Compound	System	Theory	Remark	E_int at R = 1.6 Å [eV]	E_int at R = 1.8 Å [eV]	E_int at R = 2 Å [eV]	E_int at R = 2.2 Å [eV]	E_int at R = 2.4 Å [eV]	E_int at R = 2.6 Å [eV]
isolated system of one neutral neon atom and one neutral nickel atom	lowest-energy state found, with respect to the isolated atoms	scalar-relativistic PBE0	not checked against measurements	2.211	1.006	0.489	0.264	0.145	0.079